{"formula": "densified glassy SiO2", "case": "reaction Si-O + H2 → Si-H + H-O of one molecule with one Si-O bond, averaged over 3 representative bonds", "xc": "PBE0-D3(BJ) on r²SCAN+rVV10 geometries", "remark": "the same calculation in r2SCAN+rVV10 missed its lab check on reaction energies; the glass is a bond-switching model", "ΔE_rxn (vs. free molecule + empty glass, negative = favourable) [eV]": 1.78}
{"formula": "reaction of H3PO4 in water that breaks the Si-O bond of SiH(CH3)2-OSiH3 (cluster model of a silylated oxide or low-k film)", "case": "explicit solvation by 3 extra waters, 1 molar etchant, direct channel, not via an adduct", "xc": "r²SCAN-D4/SMD//B3LYP-D4", "remark": "this method missed its lab check; the change with temperature is unreliable", "log10(k_Eyring/s⁻¹) per bond at 80 °C with 1 mol/L etchant": -1.5, "log10(k_Eyring/s⁻¹) per bond at 160 °C with 1 mol/L etchant": -0.6}
{"formula": "Si vacancy near the interface of SiO2 on the (1-100) face of 4H-SiC", "case": "depth 1.0 Å on the 4H-SiC side of interface 1, 3C+1O coordination", "xc": "r²SCAN", "remark": "one site in one model; one charge is only metastable; the defect moves or rebonds away from this site; includes a wider rearrangement of the stack; its rebonding leaves an atom further out short of a bond; the same calculation in HSE06 missed its lab check", "trap energy ET − EV for the -1/-4 transition, with EV of 4H-SiC [eV]": 3.22}
{"formula": "ferroelectric orthorhombic (Pca2_1) Hf0.5Zr0.5O2(001) sandwiched between short-circuited Si-terminated CoSi2(001) electrodes", "case": "8 cation planes thick, ordered alloy, fluorite-type CoSi2 strained to fit the film, abrupt single-domain model, polarization counted from cubic fluorite, with 1/2 O removed and 1/2 F added for each outermost cation at its top interface", "xc": "r²SCAN+rVV10", "remark": "not checked against measurements; the electrode is strained by up to 5.1%", "up-minus-down polarization difference in n-type SBH, averaged over both electrodes [eV]": 0.40, "Eup − E_down per unit area [J m-2]": -0.19, "voltage on the top electrode that equalizes the depths of the two ferroelectric wells, to first order [V]": 0.16}
{"formula": "amorphous indium zinc oxide with an atomic In:Zn ratio of 5:1", "case": "O atom (bonded to 3 In at 2.18 to 2.26 Å), sample 4, generated by quenching, no defect introduced", "xc": "r²SCAN", "remark": "such values missed their lab check; a learned potential made the glass", "¹⁷O quadrupole coupling constant (C_Q) [MHz]": 2.15, "electric-field-gradient (EFG) asymmetry η": 0.43}
{"formula": "zinc-blende CdTe", "sg": "F-43m", "case": "arsenic dopant on a tellurium site (As_Te), spin state with total moment 1 μB for defect charge 0 and 0 μB for defect charge -1", "xc": "DD-r²SCAN", "remark": "one charge is never the lowest (negative U)", "offset ΔQ of the potential energy curve minima for charge states 0 and -1 [amu^½ Å]": 3.61, "maximum atomic displacement between charge states 0 and -1 [angstrom]": 0.13}
{"formula": "stibnite Sb2S3", "sg": "Pnma", "case": "indium dopant on an antimony site (In_Sb), Wyckoff position 4c, coordinated by 5 S at an average distance of 2.70 Å, most favourable growth conditions, Δμ_In = -1.19 eV and Δμ_Sb = 0 eV relative to the elemental phases", "xc": "r²SCAN+rVV10 with HSE06 band edges", "remark": "not checked against measurements", "formation energy E_f of the defect with charge 0 for a Fermi level at the top of the valence band [eV]": 0.61, "formation energy E_f of the defect with charge -1 for a Fermi level at the top of the valence band [eV]": 2.15, "formation energy E_f of the defect with charge -2 for a Fermi level at the top of the valence band [eV]": 3.52, "midgap formation energy [eV]": 0.61}
{"formula": "reaction SiH3CH3* → CH3* + SiH3* on Si-terminated MnP-type RhSi(011) (axes b < a < c) precovered with 8.8 CH3 per nm²", "case": "1.58 nm² of surface per periodic cell", "xc": "harmonic transition-state theory on RPBE//rev-vdW-DF2", "remark": "the layer rearranges into a lower form than its reference; the layer has a lower arrangement that the search missed; counts from the reactant's rearranged layer; the top may be too high, as its layer is in a higher form than the reactant's; the search may have missed a lower arrangement of the layer; only an estimate, as no saddle converged; the reactant is unbound in this method, so this means little", "log10(kf/s⁻¹) at 200 °C": -34.2, "log10(kf/s⁻¹) at 300 °C": -26.3, "log10(kf/s⁻¹) at 400 °C": -20.7}
{"formula": "wurtzite GaN", "sg": "P63mc", "case": "Sc on Ga's site next to interstitial N, charge +2, Cs symmetry", "xc": "PBEsol at r²SCAN's lattice", "nitrogen–nitrogen bond distance in the defect centre [angstrom]": 1.191}
{"formula": "molecular N2 interstitial defect in a-Ga2O3", "xc": "r²SCAN", "remark": "a learned potential made the glass; not checked against measurements; a lower hop is often missed; one hop doesn't show how mobile it is", "site-to-site standard deviation of the lowest activation energy for a single N2 hop (sites beside voids, charge 0) [eV]": 0.73}
{"formula": "beta-Si3N4 (0001) (clean surface)", "case": "W atom (bonded to 6 C) of intact adsorbed W(CO)6, 0.67 nm⁻² coverage", "xc": "r²SCAN on r²SCAN+rVV10 geometries", "remark": "the surface is metastable, as it has a lower form", "net Bader charge of the tungsten atom in the ground state [e]": 1.61, "net Bader charge of the core-ionized tungsten atom, core-hole charge included [e]": 1.29, "adsorbate's uptake of Bader electrons in response to core ionisation (overstates the charge transfer)": 0.37}
{"formula": "ZrSi", "sg": "Cmcm", "case": "vacancy–oxygen defect pair (V_Zr–O_i)", "xc": "RPBE + defect scattering theory", "remark": "not checked against measurements", "Tr(Δρ0)/(3c) (c → 0) [μΩ cm per at.%]": 71.2}
{"formula": "one Ar atom on free-standing monolayer 1H-WS2 with a vacancy of one W and three of its S neighbours (cut from the upper face)", "xc": "r²SCAN+rVV10", "remark": "r2SCAN+rVV10 missed its lab check on the few such cases measured; the defect has reconstructed, with an atom moved to another site", "permeation transition-state energy relative to the gas phase [eV]": 4.02, "adsorption energy in the physisorption well on the upper side, negative if bound [eV]": -0.160, "ΔE (in-pore well, vs. free gas) [eV]": -0.147, "upper-side well-to-transition-state barrier for passage through the sheet [eV]": 4.18, "energy barrier from the in-pore well to the highest point of the permeation path [eV]": 4.17}
{"formula": "freestanding Hf0.5Zr0.5O2 membrane with (001) faces and 8 cation layers, derived from the tetragonal P42/nmc polymorph", "case": "alternating Hf/Zr planes, 2 F substituting for each of 2 O per 26 Å² per side, indexed to a 3.6 × 3.6 × 5.2 Å cell", "xc": "r²SCAN+rVV10", "remark": "not checked against measurements; it may have no barrier to the lower form; only metastable", "mean F–cation separation for F bonded to 3 cations in the interior of the film [angstrom]": 2.25, "mean Bader atomic charge of F with cation coordination number 3 inside the film [e]": -0.80}
{"formula": "O vacancy with added S near the amorphous HfO2/amorphous In2O3 interface", "case": "0.0 Å into the a-HfO2 from interface 1", "xc": "HISS", "remark": "one site in one model; a metastable level in HSE06; the same calculation in HSE06 missed its lab check", "(+1/0) charge transition level above the VBM of amorphous In2O3 [eV]": 1.55}
{"formula": "a single Ru adatom at a B step (with a triangular microfacet) of Ag(111)", "xc": "transition-state theory on RPBE with r²SCAN+rVV10's prefactor", "remark": "the same calculation in r2SCAN+rVV10 missed its lab check on barriers; the adatom is metastable, as it's lower once it enters or rearranges the surface", "Γ_hop per path for step descent at 25 °C [s⁻¹]": 350, "Γ_hop per path for step descent at 100 °C [s⁻¹]": 32000, "Γ_hop per path for step descent at 250 °C [s⁻¹]": 5.3e+06, "Γ_hop per path for step descent at 400 °C [s⁻¹]": 9.1e+07}
{"formula": "amorphous In-Ga-Zn oxide (In:Ga:Zn = 1:3:6)", "case": "O atom (bonded to 2 Ga and 1 Zn; 3.30 Å from the defect) at an O vacancy holding one H (charge -1; as H on metal; the missing O was bonded to 1 Ga and 3 Zn; nearest metals Zn at 1.5 Å, Ga at 1.7 Å, Zn at 2.0 Å, Zn at 2.3 Å and Ga at 3.4 Å)", "xc": "r²SCAN", "remark": "such values missed their lab check; a learned potential made the glass; metals trap two of the electrons, and in HSE06 such forms are almost never as stable as charge +1", "¹⁷O quadrupole coupling constant (C_Q) [MHz]": 5.66, "electric-field-gradient (EFG) asymmetry η": 0.37}
{"formula": "non-crystalline In–Ga–Zn oxide with [In]:[Ga]:[Zn] = 1:4:1", "case": "Zn atom (bonded to 4 O at 1.91 to 2.15 Å), sample 8, generated by quenching, no defect introduced", "xc": "HSE06 on r²SCAN geometries", "remark": "such values missed their lab check; a learned potential made the glass", "nuclear quadrupole coupling constant C_Q of ⁶⁷Zn [MHz]": 35.0}
{"formula": "non-crystalline In–Ga–Zn oxide with [In]:[Ga]:[Zn] = 5:1:3", "case": "O atom (bonded to 2 In and 1 Zn; to 2 In and 2 Zn without the defect; 3.09 Å from the defect) at an O vacancy (charge +2; the missing O was bonded to 2 In and 2 Zn; nearest metals In at 2.3 Å, In at 2.5 Å, Zn at 2.5 Å, Zn at 2.7 Å and Zn at 2.8 Å)", "xc": "LAK on r²SCAN geometries", "remark": "such values missed their lab check; a learned potential made the glass; includes a lasting rearrangement of the glass", "¹⁷O quadrupole coupling constant (C_Q) [MHz]": 3.83}
{"formula": "single O2 molecule in an interstitial position in amorphous 1:1 Ga-Zn oxide", "case": "charge -2, as a peroxide ion, with O bonded to Ga at 2.01 Å, Zn at 2.14 Å, and O bonded to Zn at 1.97 Å, Ga at 1.98 Å", "xc": "r²SCAN", "remark": "a learned potential made the glass", "O–O bond length [angstrom]": 1.476, "highest harmonic wavenumber of the defect with the host atoms frozen [1/cm]": 898, "average net Bader charge on that O [e]": -0.71}
{"formula": "gaseous MnCp(CO)(PF3)", "case": "name: carbonyl(cyclopentadienyl)(trifluorophosphine)manganese", "xc": "binary-encounter-Bethe (BEB) theory on G0W0 levels//ωB97X-D3(BJ)", "remark": "not checked against measurements; a ground state's spin is unsure", "total cross section for ionization by electron impact at 8 eV [Å²]": 0.101, "total cross section for ionization by electron impact at 10 eV [Å²]": 0.702, "total cross section for ionization by electron impact at 12 eV [Å²]": 1.65, "total cross section for ionization by electron impact at 15 eV [Å²]": 3.41, "total cross section for ionization by electron impact at 20 eV [Å²]": 7.70, "total cross section for ionization by electron impact at 30 eV [Å²]": 15.1}
{"formula": "pristine MgO (100) facet", "case": "W atom (bonded to 4 N, and to O of the surface) of intact adsorbed W(NtBu)2(NMe2)2, 0.57 nm⁻² coverage", "xc": "r²SCAN on r²SCAN+rVV10 geometries", "net Bader charge of the tungsten atom in the ground state [e]": 2.47, "net Bader charge of the core-ionized tungsten atom, core-hole charge included [e]": 2.20, "adsorbate's uptake of Bader electrons in response to core ionisation (overstates the charge transfer)": 0.23}
{"formula": "bare tetragonal SrTiO3(001), TiO2-ended", "case": "ordered monolayer of the alcohol C12H26O (R-OH → RO* + H*, R = dodecyl, H* on a surface anion), 3.3 molecules/nm², 1 per cell", "xc": "BEEF-vdW on rev-vdW-DF2 geometries", "remark": "not checked against measurements", "SAM formation energy per molecule vs the unfunctionalized surface and gas-phase precursor (negative if exothermic) [eV]": -2.01}
{"formula": "reaction AlH3(N(CH3)3)* → AlH3* + N(CH3)3* on Al-terminated γ-TiAl(110) precovered with 6.6 I per nm²", "case": "1.37 nm² of surface per periodic cell", "xc": "harmonic transition-state theory on RPBE//rev-vdW-DF2", "remark": "the layer rearranges into a higher form than its reference, and a lower one may exist; it may split as it lands; the surface itself rearranges; may include a further rebuilding of the surface; no saddle, and the path may rise further; may be too fast, as any rise to the separated fragments isn't counted; the reactant is unbound in this method, so this means little", "log10(kf/s⁻¹) at 200 °C": 8.7, "log10(kf/s⁻¹) at 300 °C": 9.6, "log10(kf/s⁻¹) at 400 °C": 10.3}